α-cristobalite SiO2(101) with 4.9 single silanols per nm², C atom (in C9H17N2O3Zr; bonded to H, 2 C and Zr; one of 5 alike) of the adsorbed product of the step O-Zr(C5H5)(NMe2)2* + O3 → O-Zr(C5H5)(NMe2)(NMeCH2-OOOH)* (earlier: ZrCp(NMe2)3 binds at O-H and loses NMe2 as HNMe2), coverage 0.61 per nm² by r²SCAN ΔSCF on r²SCAN+rVV10 geometries (remark: not checked against measurements; the product may have lower forms) → core-level C 1s binding-energy shift relative to C bonded to H, 2 C and Zr in gaseous ZrCp(NMe2)3 0.35 eV, initial-state part of the C 1s shift (relative to C bonded to H, 2 C and Zr in gaseous ZrCp(NMe2)3) 0.86 eV